PBE0-D3(BJ)//ωB97X-D3(BJ) gives electron-impact cracking of HfOI gas to HfI⁺ + O + 2e⁻ (remark: not checked against measurements) a thermodynamic energy threshold E_thr at 0 K of 14.41 eV.

ωB97M-V/SMD//B3LYP-D4 with no outer waters gives aqueous [CrF(OH)2(H2O)3] (octahedral, quartet) a Wiberg bond order of the Cr–F bond of 0.41, a smallest Cr–O(hydroxide) Wiberg bond index (WBI) of 0.55, a maximum Cr–OH Wiberg bond index of 0.61, a min. Cr–O(aqua) Wiberg bond order (WBO) of 0.22 and a largest Cr–water Wiberg bond order of 0.29.

DFT-r2SCAN predicts that P at the Σ3 (111)[1-10] symmetric tilt grain boundary in fcc Cu (one solute atom per 0.66 nm²) (remark: not checked against measurements) has a free-surface segregation energy, ΔE_seg^FS, relative to substitutional solute in bulk Cu, for the lowest-energy site on either fracture surface (negative = segregation favored) of -1.04 eV.

transition-state theory on HSE06-D3(BJ)//r2SCAN+rVV10 predicts that the reaction O-[C3H9Si]* + Ta(NtBu)(NMe2)3 → O-Ta(NtBu)(NMe2)2* + [C3H9Si]NMe2 (Ta(NtBu)(NMe2)3 = (tert-butylimido)tris(dimethylamido)tantalum) at a full inhibitor layer of (dimethylamino)trimethylsilane (bound by SiMe3(NMe2) + H* → SiC3H9* + C2H7N; 0.7 per nm²) on methyl-functionalized amorphous SiO2 (model of SiOCH) with 2.8 Si-CH3/nm² and 1.4 OH/nm² (1.45 nm² periodic slab, gas held at 10 Pa) (remark: not checked against measurements; from a constrained structure, not a true saddle; one patch of a glass that a learned potential made; the slab may have a lower form; with estimated vibrations) has a log10 of the net turnover frequency in s⁻¹ at 150 °C, neglecting competing reactions of -15.4, a log10 of the net turnover frequency in s⁻¹ at 250 °C, neglecting competing reactions of -13.1 and a log10 of the net turnover frequency in s⁻¹ at 350 °C, neglecting competing reactions of -11.5.

HSE06 on r2SCAN geometries predicts that a Zn atom (bonded to 4 O; 3.40 Å from the defect) at an O vacancy holding two H (charge +2; as one H on metal and a hydroxyl; the missing O was bonded to 2 Ga and 1 Zn; nearest metals Ga at 1.8 Å, Ga at 1.9 Å, Zn at 2.5 Å, Zn at 3.9 Å and Ga at 3.9 Å) in InGaZnO4 with an amorphous structure (remark: such values missed their lab check; a learned potential made the glass) has a nuclear quadrupole coupling constant C_Q of ⁶⁷Zn of 23.1 MHz.

CCSD(T)//ωB97X-D3(BJ) predicts that electron-impact cracking of SnHBr3 gas to SnBr3⁺ + H + 2e⁻ (remark: not checked against measurements) has a thermodynamic energy threshold E_thr at 0 K of 11.08 eV.

transition-state theory on r2SCAN+rVV10 (no better than guessing on published processes) gives the initial uptake of bis(ethylcyclopentadienyl)ruthenium after the inhibitor hexafluoroacetylacetone (enol) (100 Pa; a full layer wherever it stays) on bare Ru(0001) versus methylated amorphous SiO2 (a model of SiOCH), with 2.8 Si-CH3 and 1.4 OH per nm² (precursor at 10 Pa) (remark: this method missed its lab check on sticking probabilities; first steps on ideal surfaces, not a film's selectivity; one patch of a glass that a learned potential made; the limits are for a further step that takes 1 s or no time; the slab may have a lower form; this approach missed its lab check on selectivity; uptake on Ru(0001) is rough; uptake on SiOCH may be too high) a log10 uptake-rate ratio, Ru(0001) over SiOCH, at 150 °C (lower bound) of 13.4 and an upper limit of log10 of the uptake rate on Ru(0001) over that on SiOCH at 150 °C of 17.4.

optB88-vdW//rev-vdW-DF2 predicts that CCH2OH* dissociation to CCHOH* + H* at the (111) surface of iridium (remark: not checked against measurements) has a reaction energy with each species adsorbed separately of -0.18 eV.

HSE06 on r2SCAN+rVV10 geometries predicts that a (100) superlattice of rutile TiO2 and ZrO2 (1 and 3 cation planes in turn, stress-free, space group P2) (remark: not checked against measurements) has a calculated energy gap of 4.56 eV.

CCSD(T)//ωB97X-D3(BJ) gives the gas-phase dissociation SnMeBr2 → SnBr2 + CH3 (remark: not checked against measurements) a D_0 of 0.97 eV.

harmonic transition-state theory on RPBE//rev-vdW-DF2 predicts that the TiSi2(131) surface step CH3NCH2(ad) → CH3NCH(ad) + H(ad) (Strukturbericht C54, Si/Ti-terminated, cell edges a < b < c) has a log10 k_fwd (s⁻¹) at 200 °C of 7.5, a log10 k_fwd (s⁻¹) at 300 °C of 8.5, a log10 k_fwd (s⁻¹) at 400 °C of 9.3, a log10 of the reverse rate constant in s⁻¹ at 300 °C, per site at unit coverages of 9.2 and a log10 of the reactive sticking probability at 300 °C of -0.1.

ωB97X-D3(BJ) predicts that gaseous SF4⁺ (doublet, cation of: sulfur tetrafluoride) has a distance from the S centre to the nearest ligand F atom of 1.497 Å, a largest S–F separation between centre and ligand of 1.562 Å, a smallest F–S–F bond angle of 96 ° and a maximum F-S-F angle of 160 °.

ωB97M-V//ωB97X-D3(BJ) gives the gas-phase dissociation InMe2(CH2tBu)⁺ → InMe(CH2tBu)⁺ + CH3 (remark: not checked against measurements) a fragmentation energy at 0 K of 0.70 eV.

scalar-relativistic Hartree-Fock gives the Ca–Sn pair (neutral atoms, isolated) (pair energy minus the sum of the isolated-atom energies, lowest state found) (remark: not checked against measurements) an interatomic potential at 0.6 Å of 1022.5 eV, an interatomic potential at 0.7 Å of 599.4 eV, an interatomic potential at 0.8 Å of 371.6 eV, an interatomic potential at 0.9 Å of 243.7 eV, an interatomic potential at 1 Å of 165.9 eV and an interatomic potential at 1.1 Å of 115.5 eV.

HSE06 ΔSCF on r2SCAN geometries gives interstitial O next to interstitial O in monoclinic HfO2 (P21/c) (charge -2, atom: O with 1 O at 1.45 Å and 4 Hf at 2.08 to 2.74 Å, part of the defect) (remark: such values missed their lab check) an O 1s core-level shift with respect to the site-averaged pristine bulk value of 1.09 eV.

ωB97X-D3(BJ) gives gaseous RuO2Br⁻ (singlet, anion of: bromodioxoruthenium) a Ru partial atomic charge (Hirshfeld) of 0.32 e, a net charge on each O atom from Hirshfeld population analysis of -0.45 e and a Br partial atomic charge (Hirshfeld) of -0.43 e.